Simulation summary

Crystal & Symmetry & System & Functional & Largest single-site spin moment (m$_{max}$) [Bohr magnetons] & Energy referenced to the calculation started from parallel spins [meV per Fe atom] \\
\hline
Na2FeGeS4 & C2 & spins 120° spiral & LDA+U & 3.304 & -2.174 \\